Crystal	Symmetry	Method	Remark	Result
Ca$_{4}$AsTe$_{2}$Cl	I4/mmm	PET-OMAD-S (machine-learned potential)	-	shear modulus (Hill average) 22.90 GPa; Young's modulus (Hill average) 57.07 GPa; elastic constant C11 96.25 GPa; elastic constant C12 15.16 GPa; elastic constant C13 17.95 GPa; elastic constant C33 53.61 GPa
HfTiSi$_{2}$C$_{4}$	P3m1	HSE	-	calculated band gap 1.8 eV
MgYZn$_{2}$In	I-4m2	OFR2	-	formation energy -0.3 eV/atom
HfPt2S4Se2	P-3m1	HSE12s	-	calculated band gap 1.2 eV
Mg$_{2}$AgGaS$_{4}$	I-42m	PET-MAD-S 1.6 (machine-learned potential)	-	bulk modulus 61 GPa
BeZn$_{3}$STe$_{3}$	R3m	GGA-PBEsol	-	hole mass (harmonic mean over directions) 0.299 m_e; shear modulus (Hill average) 29.20 GPa; Young's modulus (Hill average) 75.00 GPa; elastic constant C11 103.5 GPa; elastic constant C12 40.01 GPa
HfSnO$_{4}$	Cmmm	GGA-PBEsol	without LO-TO splitting	highest zone-center phonon 762 cm-1
Sr$_{2}$PbSnO	P4/mmm	MACE-MPA-0 (machine-learned potential)	-	elastic Debye temperature 238.0 K